Computed values

Formula, Space group, System, Method, Remark, Result
Ga vacancy near the interface of Si3N4 on the polar faces of Al0.25Ga0.75N, -, "Al0.25Ga0.75N (000-1) N-face against Si3N4, interface 2, 3.9 Å into Al0.25Ga0.75N, site bonded to 4 N", HSE06 hybrid DFT, one site in one model; the defect moves or rebonds away from this site; this method missed its lab check; includes rebonding, "total mass-weighted displacement, +3/+1 12.4 amu^½ Å"
alpha-aluminum(III) oxide, R-3c, "Cu at the Al position, net spin moment: 1 μB for charge -1, 0 μB for charge -2", DD-r2SCAN, -, offset ΔQ of the potential energy curve minima for charge states -1 and -2 3.65 amu^½ Å; largest single-atom relaxation between charge states -1 and -2 0.41 angstrom
diamond cubic Si, Fd-3m, "As on Si's site next to interstitial N, net spin 0 μB at charge +2 and 1 μB at charge +1", HSE06 hybrid DFT, one charge is never the lowest (negative U); the pair isn't bound at some charges, offset ΔQ of the potential energy curve minima for charge states +2 and +1 1.52 amu^½ Å; largest single-atom relaxation between charge states +2 and +1 0.25 angstrom
zinc telluride (ZnTe), F-43m, "Zn vacancy, net spin moment: 0 μB for charge 0, 1 μB for charge -1", HSE06 hybrid DFT, the spin is unsure, offset ΔQ of the potential energy curve minima for charge states 0 and -1 13.89 amu^½ Å; largest single-atom relaxation between charge states 0 and -1 0.69 angstrom
diamond (carbon), -, "substitutional Sc, net spin moment: 0 μB for charge +1, 1 μB for charge 0", r2SCAN meta-GGA, the spin is unsure; may be a broken-symmetry spin state, offset ΔQ of the potential energy curve minima for charge states +1 and 0 1.23 amu^½ Å; largest single-atom relaxation between charge states +1 and 0 0.17 angstrom
zinc-blende GaP, F-43m, "Co on Ga's site, net spin 2 μB at charge 0 and 3 μB at charge -1", DD-r2SCAN, depends on the cell's size, offset ΔQ of the potential energy curve minima for charge states 0 and -1 0.82 amu^½ Å; largest single-atom relaxation between charge states 0 and -1 0.03 angstrom
HfZrO4, Pc, "Cr on Hf's site, net spin 1 μB at charge +1 and 2 μB at charge 0", HISS, -, offset ΔQ of the potential energy curve minima for charge states +1 and 0 3.40 amu^½ Å; largest single-atom relaxation between charge states +1 and 0 0.34 angstrom
magnesium monoxide (MgO), Fm-3m, "Pt at the Mg position, net spin moment: 1 μB for charge -1, 0 μB for charge -2", DD-r2SCAN, -, offset ΔQ of the potential energy curve minima for charge states -1 and -2 12.78 amu^½ Å; largest single-atom relaxation between charge states -1 and -2 0.85 angstrom
diamond-cubic germanium, -, "substitutional S complexed with substitutional Ga, net spin moment: 0 μB for charge +1, 1 μB for charge 0", HISS, -, offset ΔQ of the potential energy curve minima for charge states +1 and 0 1.47 amu^½ Å; largest single-atom relaxation between charge states +1 and 0 0.08 angstrom
zinc-blende gallium(III) antimonide, F-43m, "Ni at the Ga position, net spin moment: 2 μB for charge -1, 1 μB for charge -2", HISS, -, offset ΔQ of the potential energy curve minima for charge states -1 and -2 2.74 amu^½ Å; largest single-atom relaxation between charge states -1 and -2 0.13 angstrom
interstitial O near the interface of amorphous La2O3 on amorphous SiO2, -, "5.3 Å into the amorphous La2O3 from interface 1, bonded to 3 La + 1 O at charge +2, bonded to 4 La at charge -2", HSE06 hybrid DFT, one site in one model; includes a wider rearrangement of the stack; the defect moves or rebonds away from this site; this method missed its lab check; includes rebonding, "total mass-weighted displacement, 0/-2 24.4 amu^½ Å"
α-quartz SiO2, P3221, "Ga on Si's site next to Zr on Si's site, net spin 2 μB at charge +1 and 1 μB at charge 0, in a metastable form at charge 0", r2SCAN meta-GGA, it has rearranged away from the named sites; the same atoms are lower as another defect; one charge would lose its carrier to a band, offset ΔQ of the potential energy curve minima for charge states +1 and 0 15.08 amu^½ Å; largest single-atom relaxation between charge states +1 and 0 1.38 angstrom